- CsSnI2Br (Imma, no. 74), ordered Imma structure: PBE (remark: doubtful: it includes the strain energy of another functional's geometry) relative energy vs. P4/mmm ordering 2.481 meV per atom
- Si3CGe2 (Imm2), +1.5% biaxial strain in the (001) plane: PBEsol V/N 17.2 Å3/atom
- CaMgCd2Cl8 (P2/m, no. 10), under +3.38% shear between [010] and [100]: PBEsol+D3(BJ) calculated bandgap 3.66 eV
- Ga5AlN5P (P3m1, no. 156), biaxially strained by +3% in the (0001) plane: PBE V/N 13.5 Å3/atom